Computed values

crystal, case, theory, remark, "mean adsorption energy per F atom (F taken from gaseous HF minus ½ H2, negative if exothermic) [eV]"
a layer of atomic F on the Si-terminated tetragonal WSi2(112) surface, 4.8 F atoms/nm², r2SCAN+rVV10 on rescaled rev-vdW-DF2 geometries, the same calculation in rev-vdW-DF2 missed its lab check on pure metals, -1.85